First-principles data

r²SCAN run on Sr3Ca4Zn (P4/mmm), neutral Ca-on-Sr antisite (site 1 of 2), 32-atom cell finished: mean outward relaxation of the nearest neighbours around the defect = -0.038 Å, displacement d_max of the most displaced host atom = 0.058 Å